First-principles data

## rhombohedral perovskite lanthanum gallium oxide, uniaxial strain ε = -2% along [0001]
HSE06+BSE results
n(589 nm) with excitonic effects: 2.179

## CaPdO3 (space group R-3)
HSE06 results
calculated E_g^dir: 3.125 eV

## monoclinic YSeO3F (space group P21/m), +1.5% strain along the [100] axis, no transverse cell relaxation
PBEsol results
remark: without LO-TO splitting
highest optical phonon frequency at Γ: 838 cm-1

## tetragonal Nb5Mo3 (space group P4/mmm)
PBEsol results
bulk modulus B: 217 GPa

## triclinic Ca4Al3GaAs4O4 (space group P1)
PBEsol results
hole effective mass (harmonic mean over directions): 0.657 m0
shear modulus (VRH average): 17.39 GPa
Young's modulus (Voigt–Reuss–Hill average): 47.97 GPa
polycrystalline Poisson's ratio ν (Hill average): 0.379
v_L (polycrystal): 4.939 km/s

## trigonal Cs3NaMoWO8 (space group P3m1), -1% equibiaxial strain in (0001)
r²SCAN results
remark: without LO-TO splitting
highest optical phonon frequency at Γ: 941 cm-1

## monoclinic Ta2Se3 (space group P21/m)
r²SCAN results
calculated band gap: 0.00 eV

## tetragonal BaCa4Zn (space group P4/mmm)
HSE06 results
atomic volume: 40.7 A^3/atom

## orthorhombic ordered In0.8Ga0.2Sb (space group Imm2)
LDA results
formation energy: -0.11 eV/atom

## MgCu2GeSe3Te (space group Cm)
r²SCAN results
lowest zone-center optical phonon frequency (negative if imaginary): 55.99 cm-1

## cubic ordered AlSb0.25As0.75 (space group Pm-3m)
PET-OMat-S (machine-learned potential) results
bulk modulus B: 73 GPa

## wurtzite beryllium monoxide, strained +3.6% in shear between [11-20] and [0001]
PBEsol results
lowest zone-center optical phonon frequency (negative if imaginary): 322.6 cm-1
κ_l,avg (300 K): 350.0 W/(m K)
κ_L perpendicular to c at 300 K: 351.0 W/(m K)
c-axis component of the lattice thermal conductivity tensor at 300 K: 348.0 W/(m K)
lattice thermal conductivity (κ_xx + κ_yy + κ_zz)/3 at 300 K with one isotope per element: 357.2 W/(m K)
expt.: unstrained BeO (beryllia, P63mc): thermal conductivity = 260 W/(m K) (298 K); unstrained BeO (bromellite, P63mc): thermal conductivity = 370 W/(m K) (in the basal plane); unstrained BeO (wurtzite, P63mc): thermal conductivity = 250 W/(m K) (ceramic)

## orthorhombic CaMg2CdO4 (space group Cmmm)
HSE06 results
crystal density: 4.730 g/cm³
avg. NN distance r_NN: 2.262 Å
lattice parameter a: 6.382 Å
unit-cell edge length b: 9.065 Å
c-axis length: 3.218 Å
average distance between Mg and its 6 nearest neighbours: 2.266 Å

## monoclinic LaYPd2 (space group Pm)
PET-OMat-S (machine-learned potential) results
atomic volume: 24.2 A^3/atom

## monoclinic ordered Cs0.25Rb0.75O (space group C2)
GAM results
remark: doubtful: it includes the strain energy of another functional's geometry
mixing enthalpy with respect to Cmce CsO and Cmce RbO: 5.138 meV per atom

## cubic RbKHgTe (space group F-43m)
AM05 results
formation energy: -0.75 eV/atom

## orthorhombic NbW2MoB4 (space group Amm2)
MS-PBEl results
DOS within ~0.2 eV of E_F: 0.347 states/eV per atom

## tetragonal InGa2Al2P5 (space group I-4m2)
M08-SO results
calculated E_g^dir: 3.948 eV

## MgSnSe3 (space group R-3)
N12-SX results
calculated band gap: 0.95 eV

## hexagonal Y3IrCu2Al3 (space group P-62m)
PBEsol results
atomic volume: 18.8 A^3/atom

## LiCuIn2Te4 (space group I-42m)
HSE06 results
conduction-band effective mass: 0.12 m0

## trigonal hafnium(IV) oxide (space group P-3m1)
rev-vdW-DF2 results
lowest zone-center optical phonon frequency (negative if imaginary): 285.6 cm-1

## tetragonal MgCdSi2As4 (space group I-4), +2.4% strain along the [110] axis, no transverse cell relaxation
r²SCAN results
calculated band gap: 1.43 eV

## rhombohedral LuGaSe2 (space group R-3m)
WC results
formation energy: -1.26 eV/atom

## monoclinic Hf2SnS4TeSe (space group Cm)
r2SCAN-L results
DOS within ~0.4 eV of E_F: 0.172 states/eV per atom

## ZnHfN2 (space group I-42d), +2.4% biaxial strain in the (001) plane
LDA results
average high-frequency dielectric constant: 6.794
zero-frequency electronic refractive index (directional average): 2.607
birefringence Δn (n_e − n_o): -0.001

## orthorhombic Zn2N (space group Pnnm), at the lattice parameters of Co2N
HSE06 results
lowest zone-center optical phonon frequency (negative if imaginary): -53.52 cm-1

## orthorhombic ScNb2B4 (space group Immm)
PBEsol results
lowest zone-center optical phonon frequency (negative if imaginary): 191.4 cm-1
EPC constant λ: 0.220
electron mean free path λ (300 K): 16.16 nm

## rhombohedral LiScAlBiO6 (space group R3), uniaxial strain ε = -3% along [1-100]
PBEsol results
strain energy per atom: 5.862 meV per atom
tension-positive uniaxial stress: -5.766 GPa

## tetragonal CaPtNiSi2 (space group I-4m2)
r²SCAN results
calculated band gap: 0.00 eV

## Sc3AsS2Se4 (space group Cm)
MACE-MPA-0+D3(BJ) (machine-learned potential) results
bulk modulus B: 46 GPa

## hexagonal Hf3N (space group P6322)
LDA results
atomic volume: 16.5 A^3/atom